Calculated properties

[PBE] Zr3Ti2N5 (C2/m, no. 12), -4.5% equibiaxial strain in (100), other strain components zero: density of states within about 0.2 eV of the Fermi level = 0.355 states/eV per atom, energy relative to the unstrained cell = 103.6 meV/atom, mean in-plane stress, positive in tension = -37.19 GPa
[PET-OMat-S (machine-learned potential)] NbSiC2 (P63mc, no. 186): elastic constant C44 = 53.93 GPa
[LDA] Si2CGe (P3m1, no. 156), uniaxially strained by -3.6% along [0001], zero transverse strain (remark: without LO-TO splitting): highest zone-center phonon = 778 cm⁻¹
[PET-OMat-S (machine-learned potential)] Ta2NbCN2 (Imm2, no. 44): shear modulus (Hill average) = 160.4 GPa, Young's modulus (Hill average) = 405.0 GPa
[CHGNet 0.3.0 (machine-learned potential)] Ba2TiVS6 (P-3m1, no. 164), (11-20)-plane biaxial strain: -0.75%: energy relative to the unstrained cell = 0.463 meV/atom, mean in-plane stress, positive in tension = -0.415 GPa
[PBE] NbWCN (Pmm2, no. 25): lattice constant a = 2.863 Å, lattice constant b = 2.947 Å, lattice constant c = 5.119 Å, density = 11.64 g/cm³, mean distance to the nearest neighbour = 2.198 Å, shortest distance from Nb to its first shell of neighbours = 2.247 Å
[PBEsol] Hg3SeTe2 (P3m1, no. 156), -2.4% axial strain in the [0001] direction: volume = 32 Å³ per atom
[PET-MAD-S 1.6 (machine-learned potential)] Ga4NPAs2 (R3m): formation energy = -0.3 eV per atom